Formula & Symmetry & System & Theory & Remark & Result \\
\hline
diamond cubic Si & Fd-3m & Cd on Si's site, net spin 2 μB at charge 0 and 1 μB at charge -1 & HSE06 & the spin is unsure; such energies were too low in their lab check & vertical photoluminescence energy for electron capture at charge 0 0.53 eV; optical ionization energy (vertical) for electron detrapping from charge -1 0.77 eV; vertical emission energy for recombination of a valence band hole with the defect in charge state -1 0.36 eV; optical ionization energy (vertical) for hole detrapping from charge 0 0.61 eV \\
β-Ga2O3 & C2/m & Ca on Ga's site next to a vacancy of Ga, on the Ga site with 4 O neighbours at a mean 1.84 Å and the Ga site with 4 O neighbours at a mean 1.84 Å, net spin 4 μB at charge +2 and 3 μB at charge +1, in a metastable form at charge +1 & r2SCAN & it has rearranged away from the named sites; one charge is never the lowest (negative U); the same atoms are lower as another defect; the spin is unsure; one charge would lose its carrier to a band; such energies were too low in their lab check & vertical photoluminescence energy for electron capture at charge +2 2.26 eV \\
monoclinic zirconia & P2_1/c, #14 & nitrogen in an interstitial position, spin-polarized, total moment 0 μB at charge state +1 and 1 μB at charge state 0, not the lowest-energy structure but a metastable one at charge state +1 & HSE06 & a lower electronic state was found; one charge is never the lowest (negative U); the host also self-traps holes; such energies were too low in their lab check & vertical emission energy for recombination of a valence band hole with the defect in charge state 0 0.41 eV \\
low quartz (silica) & - & arsenic-carbon pair (As(Si)–C(O)), spin-polarized, total moment 2 μB at charge state +3 and 1 μB at charge state +2, not the lowest-energy structure but a metastable one at charge state +2 & HSE06 & it has rearranged away from the named sites; one charge is never the lowest (negative U); the same atoms are lower as another defect; the spin is unsure; the pair isn't bound at some charges; an unsure charge correction; such energies were too low in their lab check & vertical photoluminescence energy for electron capture at charge +3 5.32 eV; optical ionization energy (vertical) for hole detrapping from charge +3 2.50 eV \\
anatase titanium dioxide & I4_1/amd, #141 & iron substituting for titanium, spin magnetic moments of 5 and 4 μB in charge states -1 and -2, respectively & HSE06 & the host also self-traps holes; such energies were too low in their lab check & vertical emission energy for recombination of a valence band hole with the defect in charge state -2 2.90 eV \\
m-hafnium oxide & - & barium-tantalum pair (Ba(Hf)–Ta(Hf)), spin magnetic moments of 1 and 0 μB in charge states +2 and +1, respectively & HISS & such values missed their lab check & vertical photoluminescence energy for electron capture at charge +2 3.96 eV \\
zinc-blende ZnS & F-43m & Sc on Zn's site, net spin 0 μB at charge +1 and 1 μB at charge 0 & HISS & such values missed their lab check & vertical photoluminescence energy for electron capture at charge +1 0.34 eV; optical ionization energy (vertical) for electron detrapping from charge 0 1.16 eV; vertical emission energy for recombination of a valence band hole with the defect in charge state 0 2.77 eV; optical ionization energy (vertical) for hole detrapping from charge +1 3.58 eV \\
4H-silicon carbide & P6_3mc, #186 & silicon-oxygen pair (Si(C)–O(i)), C(h) site, total magnetization 0 μ_B (q = +2) and 1 μ_B (q = +1), metastable structure at q = +1 & HISS & one charge is never the lowest (negative U); such values missed their lab check & vertical photoluminescence energy for electron capture at charge +2 0.73 eV; optical ionization energy (vertical) for electron detrapping from charge +1 3.17 eV; vertical emission energy for recombination of a valence band hole with the defect in charge state +1 0.51 eV; optical ionization energy (vertical) for hole detrapping from charge +2 2.95 eV \\